DFT results

amorphous InGaZnO4 generated with a cooling rate of 270 K/ps, Ga atom (with a share of the trapped electrons; neighbours O at 1.85, 1.98, 2.02 and 2.20 Å; nearest metal In at 2.74 Å; 1.72 Å from the defect) at an O vacancy (charge 0; the missing O was bonded to 1 In, 2 Ga and 1 Zn; nearest metals In at 1.2 Å, Ga at 1.7 Å, Ga at 2.3 Å, Zn at 2.6 Å and In at 3.6 Å); LAK ΔSCF on r2SCAN geometries (remark: not checked against measurements; a learned potential made the glass); core-level Ga 2p binding-energy shift (relative to its element's mean in the defect-free film): -0.40 eV